Computed values

We ran SevenNet-l3i5 (machine-learned potential) on the Ba-Sr-Au-Sn compound BaSr$_3$Au$_4$Sn$_4$ (space group C2/m) and found that its atomic volume is 29.4 Å3/atom.
When the magnesium gallium sulfide Mg$_2$Ga$_2$S$_5$ (space group P$\bar{3}$m1) is calculated with PET-OMat-S+D3(BJ) (machine-learned potential), the ΔE$_f$ is -1.14 eV/atom.